First-principles data

* MgCa3Ba (Pm-3m, No. 221): r²SCAN first-neighbor distance r(Ca–Mg) 3.60 Å, nearest-neighbour Ca–Ca distance 3.81 Å, first-neighbor distance r(Ba–Ca) 3.88 Å
* YPtAu2 (I4/mmm): r²SCAN number of 4d electrons per yttrium atom in filled states 2.2, occupied Y 4d band center relative to the Fermi level -3.59 eV, number of 5d electrons per platinum atom in filled states 9.1, occupied Pt 5d band center relative to the Fermi level -3.14 eV, number of 5d electrons per gold atom in filled states 9.6, occupied Au 5d band center relative to the Fermi level -4.88 eV
* Mg2Cs2Te2Se (C2/m, No. 12): r²SCAN+rVV10 first-neighbor distance r(Mg–Se) 2.48 Å, first-neighbor distance r(Mg–Te) 2.84 Å, first-neighbor distance r(Cs–Se) 3.53 Å
* BeMgK2P2 (Ibam, No. 72): r²SCAN+rVV10 electron DOS effective mass 0.53 m0, effective density of states for electrons at T = 300 K 9.7e+18 cm^-3, gap to the next-higher conduction band 0.30 eV, effective hole mass 0.84 m0, m_dh* 1.9 m0, 300 K effective density of valence-band states N_V 6.7e+19 cm^-3
* Sc5Sb2P (Pnma, No. 62): r²SCAN number of 3d electrons per scandium atom in filled states 2.0, occupied Sc 3d band center relative to the Fermi level -1.78 eV, number of 5s electrons per antimony atom in filled states 1.5, occupied Sb 5s band center relative to the Fermi level -10.12 eV, number of 5p electrons per antimony atom in filled states 4.0, occupied Sb 5p band center relative to the Fermi level -3.34 eV
* GaAu2Sr (R-3m, No. 166): r²SCAN volume-specific absorption cross-section σ_abs/V of a small sphere in H₂O (400–700 nm) 34 μm²/μm³, volume-specific absorption cross-section σ_abs/V of a small sphere in H₂O (700–1350 nm) 3.4 μm²/μm³
* Rh3Sn2 (P-3m1): r²SCAN ω_p 4.24 eV, Fermi-surface rms average of v_F 6.36 ×10⁵ m/s, product of resistivity and mean free path 20.5 ×10⁻¹⁶ Ω m², plasma frequency along the direction where it is lowest 3.33 eV, ħω_p (max) 4.63 eV, resistivity scaling figure of merit ρλ for the best axis 17.7 ×10⁻¹⁶ Ω m²
* IrTiHf (Imma, No. 74): r²SCAN bare intraband plasma frequency ħω_p 3.59 eV, lowest principal unscreened plasma frequency 3.20 eV, ħω of the lowest plasmon 15.77 eV, α_s (opaque sample) 43 %, visible light transmission (VLT) through a 10 nm film 22 %, spectral extent of optical hyperbolicity 0.00 eV
* PdNiLiO4 (Imma, No. 74): r²SCAN+U 300 K effective density of valence-band states N_V 7.5e+19 cm^-3, energy offset ΔE to the next same-spin valence band 0.00 eV, E_VBM − E_VBM(opposite spin) 0.46 eV
* PbFr2Te2 (Ibam, No. 72): r²SCAN+rVV10 Te 5p-band center vs. VBM (occupied states) -1.47 eV
* C16H19NO2S (P-1, No. 2): r²SCAN+rVV10 shifted to the HSE06 gap zero-frequency electronic refractive index 1.75, electronic part of the relative permittivity (ε_el) 3.08, n at 589 nm 1.80, Δn (long-wavelength limit) 0.268, optical birefringence at 589 nm 0.301, V-number 24
* Pt4Ni3B2 (C2/m, No. 12): r²SCAN ε″ (interband, 3 eV) 11, ε″ (interband, 5 eV) 7.3
* AgN3O4 (Pbca, No. 61): r²SCAN zz component of the Ag electric-field-gradient tensor in its principal axis system -8.31 ×10²¹ V/m², η of the EFG at Ag 0.97
* Au2CuTi (Pmmn, No. 59): r²SCAN zz component of the Ti electric-field-gradient tensor in its principal axis system 1.05 ×10²¹ V/m², η of the EFG at Ti 0.06, magnitude of the Ti quadrupole coupling constant 6.27 MHz, highest Ti NQR frequency 1.34 MHz, zz component of the Cu electric-field-gradient tensor in its principal axis system -1.08 ×10²¹ V/m², η of the EFG at Cu 0.58
* RaF2 (Fm-3m, No. 225): r²SCAN mean Bader charge on radium atoms 1.75 e, mean Bader charge on fluorine atoms -0.88 e
* ZrPbSr2O6 (P21/c, No. 14): r²SCAN shifted to the HSE06 gap direct absorption edge (α = 1 μm⁻¹) 4.20 eV, computed energy difference ΔE (absorption onset minus band gap) 0.42 eV, direct absorption edge (α = 10 μm⁻¹) 4.51 eV, direct optical absorption coefficient α at λ = 589 nm 0.00 per μm, photovoltaic efficiency limit of a 0.5 μm film from direct optical transitions 0.0 %